DFT results

| crystal | system | theory | remark | shortest bond length Hf-O [Å] | longest bond length Hf-O [Å] | shortest bond length Hf-F [Å] | longest bond length Hf-F [Å] | bond length Hf-F (to the adsorbate) [Å] |
|---|---|---|---|---|---|---|---|---|
| fluorinated monoclinic HfO2(-111), with 18.3 F per nm² | surface Hf atom (bonded to 3 O and 4 F, and to F of the adsorbate; 2.1 Å below the adsorbate-free surface's top heavy atom) beside intact adsorbed XeF2, coverage 0.76 per nm² | r2SCAN+rVV10 | the surface is metastable, as it has a lower form; a bond of the surface opens | 1.96 | 2.28 | 2.04 | 2.39 | 2.20 |